Calculations on K at an interstitial site (K_i) in CuAu-I GaAlAs2 (ordered alloy) with DFT-r2SCAN (remark: this charge state isn't settled) yield a nearest-neighbour distance dNN of K (neighbour: As), charge -1 of 2.85 Å. Calculations on LiIn (Fd-3m) (at the r2SCAN equilibrium geometry) with HSE06 + Boltzmann transport with a constant relaxation time (remark: the same calculation in r2SCAN missed its lab check on Hall coefficients for a constant mean free path; the lattice has imaginary phonons at 295 K in one or more functionals; the mean Hall coefficient's sign depends on the scattering that is assumed) yield an ordinary low-field Hall coefficient RH at 295 K (negative for electrons) of 41.7 ×10⁻¹⁰ m³/C.